Task: estimate the hybrid DFT (HSE06) result for an O vacancy near the a-Al₂O₃/ZnO(112̄0) interface (2.4 Å into the ZnO from interface 2, at a site bonded to 4 Zn) (remark: one site in one model; not converged with the cell's size; this method missed its lab check).
Answer: transition level above valence band of ZnO (+2/0) 1.97 eV, transition level below conduction band of ZnO (+2/0) 0.55 eV, transition level above valence band of amorphous Al2O3 (+2/0) 2.56 eV and transition level below conduction band of amorphous Al2O3 (+2/0) 2.88 eV

Q: What does r2SCAN ΔSCF on r2SCAN+rVV10 geometries give for an O atom (in C2H5O; bonded to C, and to Hf of the surface) of reacted Si(OEt)4 (split into C6H15O3Si (on Hf and O) and C2H5O (on Hf)) on fluorinated monoclinic HfO₂(001) surface with 7.6 bridging F atoms per nm² (coverage 0.95 per nm²) (remark: not checked against measurements; one of several forms of this termination; the surface is metastable, as it has a lower form; other products may be lower)?
A: The core-level O 1s binding-energy shift (relative to O bonded to C and Si in gaseous Si(OEt)4) is -1.12 eV, the initial-state part of the O 1s shift (relative to O bonded to C and Si in gaseous Si(OEt)4) is 0.66 eV and the final-state (screening) part of the O 1s shift (relative to O bonded to C and Si in gaseous Si(OEt)4) is -1.78 eV.